Q: What does r²SCAN+rVV10 with HSE06 band edges give for a tetragonal Mo₃B₂(100)/orthorhombic MgB₇(010) Schottky contact (remark: this method failed a lab check: a barrier's change between two metals on one substrate)?
A: The electron barrier is 0.758 eV and the hole barrier is 1.40 eV.

Q: What does r²SCAN+rVV10 give for tetragonal CrO₂(100) grown on fcc Ni(110)?
A: The work of separation is 2.67 J/m², the shortest distance across is 1.90 Å and the contact potential is 2.03 eV.

Task: estimate the DFT (r2SCAN) result for ordered BaHf₀.₅Ti₀.₅O₃ [Fm-3m] (partner: Ag(001)).
Answer: work of adhesion to Ag(001) by r2SCAN 0.72 J/m² and wetting ratio with Ag(001) by r2SCAN 0.36

Q: What does r²SCAN+rVV10 with HSE06 band edges give for I-4 ZnAl2Se4(100) on F-43m AlP(100)?
A: The valence offset (film less substrate) is -0.184 eV and the conduction offset (film less substrate) is 0.779 eV.

Q: What does r²SCAN+rVV10 with HSE06 band edges give for a hexagonal Ru(0001)/trigonal MgO₂H₂(0001) Schottky contact (remark: this method failed a lab check: a barrier's change between two metals on one substrate)?
A: The electron barrier is 4.88 eV and the hole barrier is 1.66 eV.

Q: What does DFT (r2SCAN) give for the (10-12) surface plane of ZrN [P6₃/mmc]?
A: The work function is 3.55 eV.
In experiments on ZrN (Fm-3m), the work function is 3.9 eV.

Task: estimate the r²SCAN+rVV10 result for tetragonal FePd(001) grown on cubic SrO(100).
Answer: shortest distance across 2.11 Å and interface dipole 3.72 eV

Task: estimate the r²SCAN+rVV10 with HSE06 band edges result for cubic ZnS(110) deposited on monoclinic As₂Te₃(100).
Answer: valence offset (film less substrate) -1.27 eV and conduction offset (film less substrate) 1.47 eV

Task: estimate the r²SCAN+rVV10 with HSE06 band edges result for a cubic Nb₃Pt(100)/orthorhombic GeSe(001) Schottky contact (remark: this method failed a lab check: a barrier's change between two metals on one substrate).
Answer: electron barrier 0.985 eV and hole barrier 0.347 eV

Task: estimate the DFT (r2SCAN) result for Na₂ZnSiS₄ [I-4].
Answer: shear modulus 11 GPa and Young's modulus 31 GPa

Q: What does r²SCAN+rVV10 give for cubic Li₂Se(110) grown on cubic Ca₃SnO(110)?
A: The work of separation is 0.659 J/m², the shortest distance across is 2.01 Å and the interface dipole is 0.350 eV.

Task: estimate the r²SCAN+rVV10 result for fcc Th(100) grown on cubic SrO(100).
Answer: shortest distance across 2.58 Å and interface dipole 3.11 eV